Compound & Space group & System & Functional & Surface formation energy [J m-2] \\
\hline
ThTc2SiC & Cmcm & (112) surface & r²SCAN & 1.8 \\